Within DFT-r2SCAN, AgAu10Ga2 [Fmmm] is found to have a states at Fermi level with spin-orbit coupling of 0.27 per eV per atom.
Within r²SCAN+rVV10, C5H9Cl5MoNO2 [P2_1] is found to have an elastic constant (C11) of 23.1 GPa, an elastic constant (C12) of 9.5 GPa, an elastic constant (C13) of 10.9 GPa, an elastic constant (C22) of 17.8 GPa, an elastic constant (C23) of 7.0 GPa and an elastic constant (C33) of 29.0 GPa.
Within DFT-HSE06, Ba2NF [P-3m1] is found to have a theoretical least direct gap of 2.56 eV and a theoretical band gap with spin-orbit coupling of 2.47 eV.
Ti6Ni2N [C2/m] was studied in DFT-r2SCAN, where its elastic constant (C44) equals 48.8 GPa, its elastic constant (C55) equals 56.4 GPa, its elastic constant (C66) equals 69.1 GPa, its elastic constant (C15) equals 8.1 GPa, its elastic constant (C25) equals 10.5 GPa and its elastic constant (C35) equals 5.1 GPa.
Within DFT-r2SCAN, Fr2NaAmF6 [Fm-3m] is found to have a magnetisation of 0.35 T.
Within r²SCAN+rVV10, C12H8N6O2S2 [P-1] is found to have a formation energy of 0.03 eV/atom.
ScZr4N [C2/c] was studied in DFT-r2SCAN, where its absorption of a small sphere in water (400 to 700 nm) equals 16 μm²/μm³ and its absorption of a small sphere in water (700 to 1350 nm) equals 5.2 μm²/μm³.
Au5Zn3 [Cmmm] was studied in DFT-r2SCAN, where its colour CIELAB (L*) equals 87, its colour CIELAB (a*) equals 2, its colour CIELAB (b*) equals 7 and its colour CIELAB (C*) equals 7.